crystal, space group, theory, remark, volume [Å³ per atom]
ordered NaGaSe1.5Te0.5, C2, PBEsol, -, 27.6
CuC2N2O2, P-1, rVV10, not the ground state, 12.9